Simulation summary

We ran r²SCAN on W₃Ge₂Si₄ [C2/m] and found that its avg. distance from Ge to its 10 NNs is 2.666 angstrom.

When a neutral germanium monovacancy (VGe) in β-trigermanium tetranitride (28-atom supercell) is calculated with PBEsol0 (remark: doubtful), the calculated widest band gap in the vicinity of the Fermi level is 1.988 eV.

When the (110) bcc elemental iron surface (film thickness 17.7 Å) is calculated with GGA-PBEsol, the nearest-neighbor distance averaged over all atoms is 2.420 angstrom, the geometric slab thickness excluding atomic radii is 15.83 angstrom and the minimum distance between any two atoms is 2.420 angstrom.

When the (110) AlRe₂B₂ surface [Cmmm] (film thickness 11.7 Å) is calculated with r²SCAN, the calculated band gap is 0.00 eV.

We ran GGA-PBEsol on Rb substituting for K (19-fold site) in K2Ag8Te3Se3 [Pmm2] (1 in 4) and found that its energy of substitution is -0.03 eV.

We ran GGA-PBEsol on a film, in (001) orientation, of Pt₂Mo (approximately 12 Å thick) and found that its electronic DOS in a window of about ±0.2 eV centered on the Fermi energy is 0.834 states/eV per atom.

When a free-standing 2D crystal of Sn₂SSe₃ [Pc] (1-layer-thick film) is calculated with HSE06@PBE, the calculated smallest direct gap is 1.653 eV.

We ran AM05 on AgInMgSr [I4/mmm] (remark: doubtful: it includes the strain energy of another functional's geometry) and found that its energy of mixing ΔE_mix (reference states: SrMg₂Ag and SrIn₂Ag, both in space group P4/mmm) is -28.85 meV/atom.